{"compound": "Ni in place of one Si atom 1.9 Å below the Si-terminated TaSi2(10-12) surface", "method": "r²SCAN+rVV10 on rescaled rev-vdW-DF2 geometries", "remark": "the same calculation in rev-vdW-DF2 missed its lab check on pure metals", "formation energy of substitutional Ni with respect to elemental solid Si and ferromagnetic bulk Ni [eV]": 0.96, "segregation energy E_seg with respect to the same type of site at a depth of 4.2 Å (negative if this site is favoured) [eV]": -0.19}
{"compound": "Si-terminated CoSi2(111) slab with one H atom substituted for Si in its uppermost atomic plane", "system": "H sits at the side of the vacancy, whose formation is included", "method": "r²SCAN+rVV10 on rescaled rev-vdW-DF2 geometries", "remark": "the same calculation in rev-vdW-DF2 missed its lab check on pure metals; the thin clean slab is slightly more stable with its upper planes slid; metastable, as the impurity lies lower away from the site", "substitution energy (H taken from gaseous ½ H2, Si returned to solid Si) [eV]": 1.46, "segregation energy E_seg with respect to the same type of site at a depth of 6.1 Å (negative if this site is favoured) [eV]": -0.87}
{"compound": "Pt in place of one Nb atom 2.2 Å below the Nb(110) surface", "method": "RPBE on rescaled rev-vdW-DF2 geometries", "remark": "the same calculation in rev-vdW-DF2 missed its lab check on pure metals", "substitution energy of Pt for Nb relative to bulk Pt and bulk Nb [eV]": -1.28, "segregation energy E_seg with respect to the same type of site at a depth of 4.6 Å (negative if this site is favoured) [eV]": 0.57}
{"compound": "one B atom filling a single Si vacancy in the uppermost plane of the Co/Si-terminated CoSi (100) facet", "method": "rev-vdW-DF2", "remark": "this method missed its lab check on pure metals; the clean slab may be magnetic", "substitution energy of B for Si (B referenced to gas-phase BH3 minus 3/2 H2, Si to solid Si) [eV]": 0.28}
{"compound": "Ta(110) with one top-layer Ta atom replaced by O", "system": "structural relaxation displaces oxygen from the site", "method": "BEEF-vdW on rescaled rev-vdW-DF2 geometries", "remark": "the same calculation in rev-vdW-DF2 missed its lab check on pure metals; metastable, as the impurity lies lower away from the site", "reaction energy for substituting O for Ta, consuming H2O(g) and releasing H2(g) and Ta(s) [eV]": -1.19, "segregation energy E_seg with respect to the same type of site at a depth of 4.6 Å (negative if this site is favoured) [eV]": -1.97}
{"compound": "I in place of one Si atom 1.9 Å below the Si-terminated NbSi2(10-12) surface", "method": "RPBE on rescaled rev-vdW-DF2 geometries", "remark": "the same calculation in rev-vdW-DF2 missed its lab check on pure metals; metastable, as a structure with a displaced host atom lies over 1 eV lower", "E_sub (I from HI(g) − ½H2(g), Si to Si(s)) [eV]": 3.07, "segregation energy E_seg with respect to the same type of site at a depth of 4.1 Å (negative if this site is favoured) [eV]": -0.63}
{"compound": "Al-terminated RuAl(100) slab with Br substituted at one Al site 5.8 Å below the surface", "method": "BEEF-vdW on rescaled rev-vdW-DF2 geometries", "remark": "the same calculation in rev-vdW-DF2 missed its lab check on pure metals", "E_sub (Br from HBr(g) − ½H2(g), Al to Al(s)) [eV]": 4.76}
{"compound": "one S atom replacing one Si atom 4.4 Å under the Si-terminated (111) face of TiSi2 in the C54 structure", "system": "shortest axis a, longest axis c", "method": "rev-vdW-DF2", "remark": "this method missed its lab check on pure metals; the clean surface is partly reconstructed", "reaction energy for substituting S for Si, consuming H2S(g) and releasing H2(g) and Si(s) [eV]": -0.14}
{"compound": "F in place of one Ir atom in the top plane of the stepped Ir(211) surface", "system": "F relaxes off the site", "method": "BEEF-vdW on rescaled rev-vdW-DF2 geometries", "remark": "the same calculation in rev-vdW-DF2 missed its lab check on pure metals; metastable, as the impurity lies lower away from the site", "E_sub (F from HF(g) − ½H2(g), Ir to Ir(s)) [eV]": 0.27, "segregation energy E_seg with respect to the same type of site at a depth of 4.6 Å (negative if this site is favoured) [eV]": -4.08}
{"compound": "Sb in place of one Ru atom 0.8 Å below the stepped Ru(10-15) surface", "method": "BEEF-vdW on rescaled rev-vdW-DF2 geometries", "remark": "the same calculation in rev-vdW-DF2 missed its lab check on pure metals", "substitution energy of Sb for Ru (Sb referenced to gas-phase SbH3 minus 3/2 H2, Ru to solid Ru) [eV]": -2.72, "segregation energy E_seg with respect to the same type of site at a depth of 3.9 Å (negative if this site is favoured) [eV]": -2.11}
{"compound": "Mo substituting for one Al atom at a depth of 2.3 Å in Al-terminated θ-CuAl2(001)", "method": "r²SCAN+rVV10 on rescaled rev-vdW-DF2 geometries", "remark": "the same calculation in rev-vdW-DF2 missed its lab check on pure metals", "substitution energy of Mo for Al relative to bulk Mo and bulk Al [eV]": 0.84, "segregation energy E_seg with respect to the same type of site at a depth of 4.7 Å (negative if this site is favoured) [eV]": 0.20}
{"compound": "Ta in place of one Rh atom 3.7 Å below the Rh(100) surface", "method": "r²SCAN+rVV10 on rescaled rev-vdW-DF2 geometries", "remark": "the same calculation in rev-vdW-DF2 missed its lab check on pure metals", "substitution energy of Ta for Rh relative to bulk Ta and bulk Rh [eV]": -1.95}